According to rVV10, Fe2CoMn (P4/mmm, No. 123) has a net magnetic moment of 1.79 μB/atom. At the DFT (PBE) level, WMoCuAl5 (P4/mmm, No. 123) (+1.5% biaxial strain in the (110) plane) shows a volume of 15.2 Å³/atom. At the SevenNet-0 (machine-learned potential) level, Ga2ScAlO6 (R3) shows a formation energy of -2.56 eV/atom. According to MACE-MPA-0 (machine-learned potential), Ca2Au2Pb (P4/mbm, No. 127) (+2% uniaxial strain along [110]) has an energy relative to the unstrained cell of 1.535 meV/atom and a uniaxial stress, positive in tension of 0.953 GPa. According to GFN1-xTB (tight binding), SnGe (R3m) has a volume of 28.5 Å³/atom. At the DFT (r2SCAN) level, AlB3N2P2 (P3m1) (+2.4% biaxial strain in the (0001) plane, other dimensions held) shows a calculated band gap of 0.00 eV. According to rVV10, ScBN2 (P-6m2, No. 187) has a lowest optical phonon at the zone centre (negative if imaginary) of -426.5 cm⁻¹. At the DFT (PBE) level, RbYS2 (R-3m, No. 166) (+2% biaxial strain in the (11-20) plane, other dimensions held) shows a mean distance to the nearest neighbour of 2.943 Å, a shortest distance from S to its first shell of neighbours of 2.791 Å and a longest distance from S to its first shell of neighbours of 2.816 Å. At the DFT (PBEsol) level, GdYGe2 (Amm2, No. 38) shows a net magnetic moment of 1.79 μB/atom. At the DFT (PBE) level, Fe9Au2Ga10 (C2/m) shows a lattice constant a of 10.12 Å, a lattice constant b of 7.671 Å, a lattice constant c of 7.929 Å and a β of the conventional cell of 103.9 °. According to DFT (r2SCAN), Zn3Al2SnO8 (Cm, No. 8) (on the lattice of Cd3Al2SnO8) (remark: doubtful) has a hole mass (harmonic mean over directions) of 2.522 m_e. At the PET-OMat-S (machine-learned potential) level, SnGe2S3 (Immm, No. 71) shows a lowest optical phonon at the zone centre (negative if imaginary) of -127.3 cm⁻¹. At the PW91 level, a free-standing 2D crystal of ordered SnS1.25Se0.75 (+4.8% biaxial strain in its plane) shows a calculated smallest direct gap of 1.209 eV. According to DFT (PBEsol), ScCd2NbO6 (P4/mmm, No. 123) (on the lattice of ScCd2VO6) (remark: doubtful) has a density of states within about 0.2 eV of the Fermi level of 0.022 states/eV per atom. According to DFT (r2SCAN), a sheet of WMoTe4 has a mean in-plane Young's modulus of the sheet of 86.96 N/m. At the DFT (PBEsol) level, vanadium pentoxide (V2O5) (C2/c, No. 15) (on the lattice of Nb2O5) shows a hole mass (harmonic mean over directions) of 2.018 m_e.